DFT results

GGA-PBE gives rhombohedral In₅Al₂Sb₇ in R3m a volume of 34.9 Å3/atom.